Computed values

Within RPBE//rev-vdW-DF2, the reaction Al(CH3CH(CH2)CH3)2(acac)* → Al(CH3CH(CH2)CH3)(acac)* + CH3CH(CH2)CH3* on Al-terminated NiAl(100) (acac: acetylacetonate) (remark: this method puts whole depositions too far uphill) is found to have a reaction energy (each species adsorbed separately) of -0.80 eV. The reaction Ga (adatom) + As (top layer) → Ga (top layer) + As (adatom) (an adatom's exchange into the top layer) on clean Si(001)-(2×1) surface with As as the topmost atomic layer (surface supercell of 2.36 nm²) was studied in HSE06-D3(BJ)//r²SCAN+rVV10 (remark: not checked against measurements), where its reaction energy equals 0.41 eV.